DFT results

Compound	Space group	Case	Method	Remark	a$_{iso}$(¹¹⁹Sn) [MHz]	Anisotropic ¹¹⁹Sn hyperfine coupling constant b (A∥ = a + 2b) [MHz]
rutile SnO$_2$	P4$_2$/mnm, No. 136	substitutional zinc impurity at the tin site (ZnSn), charge 0, spin 1, about C2v symmetry, nucleus: Sn with 6 O at 2.03 to 2.08 Å, 3.59 Å from the atom with the most spin, mean of 4 alike	DD-PBE0 on HSE06 geometries	a lower, rearranged state exists; the isotropic part lacks core polarization	8.86	-0.54